Formula, System, Theory, Remark, "Ni 2p3/2 binding energy (referenced to the Fermi level, calibrated to one measured line) [eV]"
"clean (010)-oriented NiSi surface (Pnma convention, b shorter than a and c)", "surface Ni atom (bonded to 4 Si, and to C and Zn of the adsorbate; 0.2 Å above the adsorbate-free surface's top heavy atom) beside reacted ZnMe2 (split into CH3Zn (on Ni and Si) and CH3 (on Si)), adsorption density 0.89 nm⁻²", r2SCAN ΔSCF on r2SCAN+rVV10 geometries, "its lab check passed, but had no case like this; the thin slab distorts; the surface is metastable, as it has a lower form; its calibration, in a metal, may not carry over; other products may be lower", 852.95